First-principles data

An N atom (in C9H16HfN2; bonded to 2 C and Hf; accepting an H bond from O) of the adsorbed product of the step O-Hf(C5H5)(NMe2)2* + H → O-Hf(C5H5)(NMe2)(NMeCH2)* + H2 (earlier: HfCp(NMe2)3 binds at O-H and loses NMe2 as HNMe2) on α-cristobalite SiO2 (101) with silanol number α_OH = 4.9 nm⁻² (single silanols) (0.61 nm⁻² coverage) was studied in HSE06 ΔSCF on r2SCAN+rVV10 geometries (remark: its lab check passed, but had no case like this; the product may have lower forms), where its N 1s XPS binding energy referred to the vacuum level of the surface before adsorption and calibrated to a single measured peak equals 403.57 eV.
A surface N atom (bonded to 3 H and Si; donating 2 H bonds to Cl, donating an H bond to N; 0.9 Å below the adsorbate-free surface's top heavy atom) beside intact adsorbed TaCl5 on amorphous Si3N4 slab terminated by NH2 (4.3 nm⁻²) and NH (4.3 nm⁻²) (0.86 nm⁻² coverage) was studied in HSE06 ΔSCF on r2SCAN+rVV10 geometries (remark: its lab check passed, but had no case like this; one small patch, and a learned potential made the glass; the surface is metastable, as it has a lower form; a bond of the surface opens), where its N 1s XPS binding energy referred to the vacuum level of the surface before adsorption and calibrated to a single measured peak equals 403.84 eV and its N 1s core-level shift with respect to the substrate line equals 2.76 eV.